DFT results

Compound & Space group & System & Functional & Remark & Result \\
\hline
Th$_2$NAsO & P3m1 & neutral N vacancy, calculated in a cell of 30 atoms & DFT-PBEsol & doubtful: the moment doesn't fit the electron count, so bands are partly filled on this k-mesh & total spin magnetic moment of the cell 0.891 μ_B; maximum local spin moment 0.054 μ_B \\
Ni3Sb4O6F6 & I-43m & N substituting for O, 1 in 12 & DFT-HSE06 & not the ground state; doubtful: two programs disagree under PBEsol & total spin magnetic moment of the cell 11 μ_B \\
Ruddlesden-Popper ZrBa$_2$O$_4$ & - & Ag atom occupying a Zr lattice site, 1/5 substitution & MS-PBEl & - & total spin magnetic moment of the cell 1 μ_B; maximum local spin moment 0.337 μ_B \\
MnMg$_{15}$ & P$\bar{6}$m2 & Au atom occupying a Mg lattice site (site 2 of 5), 1/30 substitution & DFT (LDA) & doubtful & total spin magnetic moment of the cell 6.756 μ_B \\